{"compound": "substitutional S on Si site 1 (2 Ge and 2 Si neighbors) in layer 1 of the a-Ti₀.₅₀(Si,Ge)0.50/Si₀.₅Ge₀.₅ interface (sample 11)", "method": "PET-MAD (a learned potential, unrelaxed)", "segregation energy relative to the bulk [eV]": -0.716}